{"compound": "α-Ge", "system": "lithium at an interstitial site neighboring a monovacancy, total spin moment of 2 μB in the -1 charge state and 1 μB in the -2 charge state", "method": "HSE06 hybrid DFT", "remark": "the spin is unsure; less sure for a partly filled level; depends on the cell's size; such barriers missed their lab check, and real ones can be far lower", "E_b (Marcus), electron capture, q = -1 [eV]": 1.19, "nonradiative hole capture barrier in the Marcus approximation, charge state -2 before capture [eV]": 0.28}
{"compound": "single Ni impurity atom in densified SiO2 glass", "system": "q = -1 e, Fermi level in mid-gap, arithmetic mean over the global-minimum sites of the cells", "method": "r²SCAN+rVV10 on r²SCAN geometries", "remark": "not checked against measurements; the glass is a bond-switching model", "solution energy referenced to bulk Ni [eV]": 4.47, "E_sol (ref. free Ni atom) [eV]": -0.38}
{"compound": "water attack on the SiN_x model cluster Si(OH)3-NHSiH3 in the aqueous phase with rupture of the Si–N bond", "system": "model with 6 extra explicit waters, reacting associatively in pure water", "method": "PBE0-D3(BJ)/SMD//B3LYP-D4", "remark": "this method missed its lab check", "free energy of the pre-reaction complex with respect to the isolated reactants at 25 °C [kJ/mol]": 2.9, "activation free energy from the separated reactants to the first transition state (Si–O bond formation) at 25 °C [kJ/mol]": 68.0, "Gibbs free energy of the intermediate (adduct) relative to the separated reactants at 25 °C [kJ/mol]": 65.1, "Gibbs energy of the Si–N cleavage transition state (TS2) at 25 °C measured from the reactants at infinite separation [kJ/mol]": 68.2, "ΔG_PC relative to isolated reactants (T = 25 °C) [kJ/mol]": -24.9}
{"compound": "cubic SrTiO3", "space_group": "Pm-3m", "system": "silver at an interstitial site, using elemental reference phases for the atomic chemical potentials", "method": "rev-vdW-DF2 with HSE06 band edges", "remark": "a lower state may be missing; not checked against measurements", "defect formation energy E^f for a mid-gap Fermi level [eV]": 4.74, "q minimizing the formation energy E_f(q) at E_F = E_g/2 above the VBM [e]": 1}
{"compound": "reaction Mo((CH3)3CN)2(N(CH3)2)2* → Mo((CH3)3CN)2(N(CH3)2)* + N(CH3)2* on Si-terminated tetragonal MoSi2(112) precovered with 1.8 (CH3)3CN per nm²", "system": "1.65 nm² surface supercell", "method": "rev-vdW-DF2", "remark": "the barrier may be far too high, as the path may not begin at the reactant's lowest pose; the surface itself rearranges; the layer rearranges into a higher form than its reference, and a lower one may exist", "length of the breaking Mo-N bond in the transition state [Å]": 3.13, "modulus of the imaginary harmonic frequency of the transition structure on a rigid slab [cm^-1]": 89, "Bader charge on the adsorbate in the transition state (net) [e]": -1.69, "ΔZPE‡ (forward) [eV]": -0.01}
{"compound": "amorphous MgSiO3", "system": "reaction Si-O + H2 → Si-H + H-O of one molecule with one Si-O bond, at one 1.68 Å bond picked as typical, with the attacked Si bonded to 4 O, and the leaving O to 2 Si and 1 Mg at angles of 90° and 154° to the bond", "method": "r²SCAN+rVV10", "remark": "barely checked against measurements; a learned potential made the glass; probably about 0.2 eV too low, to judge by coupled cluster on molecules; the search is unsure in glasses with a metal", "E_TS (vs. free gas + empty glass) [eV]": 2.46, "activation energy E_a from the lowest-energy pre-reaction state at the bond [eV]": 2.54}
{"compound": "zinc-blende GaSb", "space_group": "F-43m", "system": "Sb on Ga's site, charge 0, atom: Sb with 4 Sb at 2.90 to 2.93 Å, part of the defect", "method": "PBEsol ΔSCF on r²SCAN geometries", "remark": "such values missed their lab check, which had only other elements; one k-point can split like atoms by about 0.3 eV; less sure, as charge may have moved towards the hole", "ΔBE(Sb 3d) vs. defect-free bulk [eV]": 0.33}
{"compound": "the gas-phase ligand exchange GeH4 + SiCl4 → GeH3Cl + SiHCl3", "method": "ωB97X-D3(BJ)", "S(TS) − S(separated reactants) at 298 K and 1 bar on the singlet spin surface [J/(mol K)]": -127.9, "ZPVE term in the enthalpy barrier for the singlet channel with respect to infinitely separated reactants [kJ/mol]": 6.2}
{"compound": "β-Si3N4(0001) with surface group densities of 6.0 nm⁻² for NH2 and 6.0 nm⁻² for NH", "system": "etch step (*N)2(*NH)Hf(NH2) + HCl(g) → (*N)2(*NH)HfCl + NH3(g) (HCl replacing NH2; Hf in place of the reacting Si atom; the site also has a dative bond to *NH), 1.50 nm² supercell", "method": "HSE06-D3(BJ)//r²SCAN+rVV10", "remark": "the saddle covers only a later part of the step; the saddle may be that of another motion", "theoretical energy gap E_g of the thin slab with its surface states at the transition state [eV]": 4.35}
{"compound": "initially bare TiN(100), then modified (N replaced by 2 O: 5.6 per nm²)", "system": "recoil ejection of TiO from the surface, kick along the outward normal to the group TiO as a whole with ligands that it shared with its neighbours, which has 3 Ti-N, 2 Ti-O and 1 O-Ti bonds to the surface and whose Ti lies 1.77 Å below the highest atom, 0.71 nm² cell at 0 K, one trajectory after a recoil of 13.95 eV", "method": "r²SCAN molecular dynamics", "vertical displacement of TiO at 8.33 fs [Å]": 0.53, "vertical displacement of TiO at 17.35 fs [Å]": 1.06, "vertical displacement of TiO at 27.28 fs [Å]": 1.57, "vertical displacement of TiO at 38.16 fs [Å]": 2.07, "vertical displacement of TiO at 49.65 fs [Å]": 2.54, "vertical displacement of TiO at 62.89 fs [Å]": 3.05}
{"compound": "amorphous In-Ga-Zn-O (In:Ga:Zn = 1:3:6)", "system": "O atom (neighbours Ga at 1.92 Å (which has 4 O), Ga at 2.00 Å (4 O), Zn at 2.06 Å (4 O), Zn at 2.26 Å (4 O); 2.39 Å from the defect) at an O vacancy (charge +2; the missing O was bonded to 1 Ga and 3 Zn; nearest metals Ga at 2.0 Å, Zn at 2.1 Å, Zn at 2.7 Å, Zn at 2.8 Å and Ga at 3.4 Å), convolved with a 1 eV broadening function, energies calibrated on the observed peak of ZnO", "method": "r²SCAN with half a core hole", "remark": "not checked against measurements; a learned potential made the glass", "absolute height of the 1st of 3 peaks in the oxygen K-edge absorption spectrum [Mb]": 1.50, "absolute height of the 2nd of 3 peaks in the oxygen K-edge absorption spectrum [Mb]": 0.43, "photoabsorption cross-section σ at the 3rd of 3 O K-edge peaks [Mb]": 0.44}
{"compound": "α-cristobalite SiO2(101) with a single-silanol density of 4.9 nm⁻²", "system": "band of the bend of OH bonded to Si (the highest in wavenumber of 3 such; one mode per cell) at the reacting site before the step O-Ru(C5H5)(CO)2* + H2O → O-Ru(OH)(CO)2* + CpH (earlier: RuCpEt(CO)2 binds at O-H and loses Et as C2H6), 1.6 nm² supercell", "method": "rev-vdW-DF2", "remark": "such values missed their lab check in r2SCAN+rVV10", "harmonic frequency ω [cm^-1]": 1085}
{"compound": "bixbyite Y2O3", "system": "vacancy on the yttrium sublattice neighboring a nitrogen substitutional on oxygen, charge +1, spin 1/2, on the Y site with 6 O at a mean 2.28 Å, about C1 symmetry, nucleus: O with 1 N at 1.36 Å and 3 Y at 2.43 to 2.74 Å, 1.36 Å from the atom with the most spin, mean of 2 alike", "method": "PBEsol on HSE06 geometries", "isotropic hyperfine interaction with the oxygen-17 nucleus [MHz]": -6.35, "A_dip(¹⁷O) (A∥ = A_iso + 2A_dip) [MHz]": -26.1, "nuclear quadrupole coupling constant of ¹⁷O [MHz]": -10.8, "spin density integrated over the atom's Voronoi cell [electrons]": 0.160}
{"compound": "rutile TiO2", "system": "manganese substitutional on titanium, charge +1, spin 2, about C1 symmetry, nucleus: O with 1 Mn at 1.86 Å and 2 Ti at 1.95 to 1.96 Å, 1.86 Å from the atom with the most spin", "method": "HSE06 hybrid DFT", "remark": "a lower, rearranged state exists", "net p-electron spin within the atom's projector augmented-wave sphere [electrons]": -0.012}
{"compound": "Si_Ga defect near the interface of SiO2 with the polar faces of GaN", "system": "3.3 Å into the GaN from its (0001) gallium-face interface with SiO2 (interface 1)", "method": "TASK", "remark": "one site in one model; shallow levels aren't counted", "stable charge state at the VBM of GaN [e]": 1, "q(E_F = E_CBM), GaN [e]": 0.00}
{"compound": "Au", "space_group": "Fm-3m", "system": "Al substituting for Au at the (111) coherent twin boundary", "method": "r²SCAN (VASP)", "defect relaxation volume away from the fault, in the bulk-like region [Å^3]": -2.8}